First-principles data

compound & space group & theory & result \\
\hline
CsHg2TlTeSe3 & P1, triclinic & r2SCAN & Se–neighbour distance averaged over the 2 closest atoms 2.590 Å \\
Ba2Zn2Se3S & Pm, monoclinic & PBEsol & Se–neighbour distance averaged over the 2 closest atoms 2.486 Å; S–neighbour distance averaged over the 2 closest atoms 2.362 Å \\
P8Se11S & P1, triclinic & HSE06+D3 & Se–neighbour distance averaged over the 2 closest atoms 2.275 Å \\